Calculated properties

- DyPbSrSbO6 (F-43m), fixed SrBaDySbO6 cell: PBE density of electronic states g(E) within roughly 0.2 eV on either side of the Fermi level 0.669 states/eV per atom, spin polarization near the Fermi level -100 %, maximum spin magnetic moment on a single atom 4.818 μB
- PbSi2 (P3m1): LDA density of electronic states g(E) within roughly 0.2 eV on either side of the Fermi level 0.054 states/eV per atom, Hill-averaged shear modulus G_H 40.63 GPa, E_Hill 101.0 GPa, elastic constant C11 123.0 GPa, elastic constant C12 39.98 GPa, elastic constant C13 31.23 GPa
- YAlO3 (R-3c): PBEsol+D3(BJ)-ATM theoretical band gap E_g 5.07 eV
- TaTiC2 (R-3m), fixed HfTaC2 cell: PBEsol average nearest-neighbor distance 2.257 angstrom, mean distance d_avg of the 6 nearest atoms from the Ti site 2.257 angstrom
- HfAl2BaO6 (Imm2): PW91 direction-averaged hole mass m_h (harmonic mean) 1.171 mₑ
- ZnSnSSe (R3m): HSE06@PBE theoretical band gap E_g 1.06 eV
- AlGaAsSb (P3m1): MS2 average electron effective mass 0.17 mₑ
- SnSiC2 (P3m1), -2.25% biaxial (0001) strain at constant perpendicular cell length: PBEsol (remark: without LO-TO splitting) highest-frequency Γ mode without LO–TO splitting 830 cm⁻¹
- BAlN2 (P-4m2), -0.5% (001) biaxial strain: PBEsol average electron effective mass 0.43 mₑ
- In5Al2GaS8 (C2): PBEsol atomic volume 22.7 A^3/atom
- TiZrSi4 (Amm2), +2% (001) biaxial strain: PBE density of electronic states g(E) within roughly 0.2 eV on either side of the Fermi level 0.258 states/eV per atom
- Y10Ge3Si3 (P-62m): PBE (remark: doubtful: the average over energy may be far from the value at the Fermi level itself, and can even change the other way) density of electronic states g(E) within roughly 0.4 eV on either side of the Fermi level 0.643 states/eV per atom
- Ti2Mo2CN (I-4m2), +2.4% biaxial strain in the (100) plane: PBE theoretical band gap E_g 0.00 eV
- Pd3PtTi4Si8 (Pm): PET-MAD-S 1.6 (machine-learned potential) formation energy -0.52 eV atom⁻¹
- normal spinel magnesium orthostannate (Fd-3m), 10 GPa: LDA theoretical band gap E_g 2.78 eV
- Co4Eu2Si3Ge (P4mm): PBE+U atomic volume 16.3 A^3/atom
- ZrTaN2 (P3m1): PBEsol density of electronic states g(E) within roughly 0.2 eV on either side of the Fermi level 0.710 states/eV per atom, Fermi velocity averaged over the Fermi surface 2.897 10⁵ m/s
- Sn2LaKO6 (P4/mmm), initial symmetry P4/mmm: r2SCAN+rVV10 (remark: doubtful: it includes the strain energy of another functional's geometry) formation energy -2.48 eV atom⁻¹
- Sn2AlLiO6 (Pmm2): PBE mass per unit volume 4.834 g/cm3, average nearest-neighbor distance 1.968 angstrom, length of lattice vector a 3.324 angstrom, lattice constant b 9.550 angstrom, cell parameter along the c axis 3.975 angstrom, mean distance d_avg of the 5 nearest atoms from the Sn site 2.040 angstrom
- Sn2SeTe, sheet, +1% biaxial strain in its plane: HSE06@PBE (remark: doubtful: the k-points may have missed a band edge, or a crossing of bands) IP 4.56 eV
- alpha-lithium metaaluminate (R-3m), uniaxially strained by +1% along [0001]: PBE+D3(BJ) lowest zone-center optical phonon frequency (negative if imaginary) 265.3 cm⁻¹
- alpha-vanadia: PET-OMAD-S+D3(BJ) (machine-learned potential) B_0 81 GPa [experimental value: bulk modulus = 50 GPa]
- cobalt monoaluminide (Cm): PBE theoretical band gap E_g 0.00 eV [experimental value: CoAl (Pm-3m): band gap = 0 eV (metallic, no gap)]
- MoWS2Se2 (P-6m2), -0.5% (0001) biaxial strain: r2SCAN+D3(BJ) lowest zone-center optical phonon frequency (negative if imaginary) 28.38 cm⁻¹
- Al7Ga2P3As6 (Cm), -4.5% uniaxial strain along [100]: GLLB-SC average electron effective mass 0.36 mₑ
- Ni2Pd2GeSi3 (Pm), +2% (001) biaxial strain: AM05 density of electronic states g(E) within roughly 0.2 eV on either side of the Fermi level 0.289 states/eV per atom, strain energy E_s 6.781 meV per atom, average in-plane stress (σ_xx + σ_yy)/2 (tensile > 0) 4.044 GPa
- ilmenite-type lithium metatantalate (R-3): PBE0@PBE theoretical band gap E_g 6.93 eV [experimental value: LiTaO3 (R3c): band gap = 4.7 eV]
- trigonal Te (P3221), -1% uniaxial strain along [1-100]: PBE+D3(BJ) (remark: doubtful) average nearest-neighbor distance 2.915 angstrom, minimum first-shell coordination distance d_min of Te 2.915 angstrom, longest Te–X distance (X = first-shell neighbor) 2.918 angstrom
- Al3In2As5 (R3m), +2% (0001) biaxial strain: PET-OMAD-S+D3(BJ) (machine-learned potential) atomic volume 24.9 A^3/atom
- Ga4Pt (Fmmm): PBE density of electronic states g(E) within roughly 0.4 eV on either side of the Fermi level 0.414 states/eV per atom, highest phonon frequency at q = 0 for the cell used in the calculation 250.3 cm⁻¹
- MoZrS4, sheet, on the lattice of HfZrS4: PBEsol magnetization M 0.30 μB per atom
- WNb6C2O5 (P3m1), fixed Nb6WC2N5 cell: PBE density of electronic states g(E) within roughly 0.4 eV on either side of the Fermi level 0.407 states/eV per atom